First-principles data

* tetragonal MoTaTi (I4mm, no. 107): r2SCAN+rVV10 V/N 16.6 A^3/atom